Cs2TaSeBr5 in I4mm by r2SCAN+rVV10 -> E(VB) − E(VB−1) 0.00 eV
Rb2CuRhF6 in Fm-3m by DFT-r2SCAN -> E(VB) − E(VB−1) 0.00 eV
BiSeBr in Pnma by r2SCAN+rVV10 -> E(VB) − E(VB−1) 0.00 eV
Cs2TlSbCl6 in Fm-3m by r2SCAN+rVV10 -> E(VB) − E(VB−1) 2.90 eV
Mg2ZnTeO6 in R3 by DFT-r2SCAN -> E(VB) − E(VB−1) 0.10 eV
C8H16CaO9P2 in C2/c by r2SCAN+rVV10 -> E(VB) − E(VB−1) 0.00 eV
Li2In2SiS6 in Cc by DFT-r2SCAN -> E(VB) − E(VB−1) 0.00 eV
Sr2SeBr2 in R-3m by r2SCAN+rVV10 -> E(VB) − E(VB−1) 0.00 eV